Computed values

gaseous Pb(NMe2)3 by PBE0-D3(BJ) → smallest Pb-N interatomic distance, central atom to ligand 2.204 Å, longest Pb-N bond length, centre to ligand 2.288 Å, IAO partial charge of the central Pb atom 0.70 e, q_Bader(Pb), central atom 1.08 e